DFT results

According to r2SCAN, a (001) slab of tetragonal Y$_4$GeSe$_3$ (space group #139) has a surface energy of 0.68 J/m2.

According to r2SCAN, a (110) slab of tetragonal Ru$_4$LaB$_4$ (space group #86) has a surface energy of 2.12 J/m2.

According to r2SCAN+rVV10, a (012) slab of orthorhombic CuGeON (space group #26) (remark: may be polar) has a surface energy of 1.32 J/m2.

At the r2SCAN level, a (221) slab of B2 AlIr shows a surface energy of 2.42 J/m2.

According to r2SCAN, a (201) slab of monoclinic Mn$_5$O$_8$ (space group #12) (remark: perhaps lowered by a distortion) has a surface energy of 1.06 J/m2.

At the r2SCAN+rVV10 level, a (100) slab of orthorhombic RbPbBr$_3$ (rubidium lead bromide) (space group #62) shows a surface energy of 0.23 J/m2.

At the r2SCAN+rVV10 level, a (10$\bar{1}$) slab of monoclinic HfCu$_2$Sr$_2$Se$_5$ (space group #12) shows a surface energy of 0.42 J/m2.

At the r2SCAN level, a (001) slab of tetragonal AlAuTi$_2$ (space group #123) shows a surface energy of 2.18 J/m2.